crystal, space group, functional, ΔH_f [eV atom⁻¹], measured
CdS, P-6m2, r2SCAN+rVV10, -0.54, "CdS (P63mc): formation enthalpy = -0.839 eV/atom (single crystal, 298 K)"
SnO, "Pmn21, No. 31", optB86b-vdW, -1.39, SnO (P4/nmm): formation enthalpy = -285.8 kJ/mol (298 K)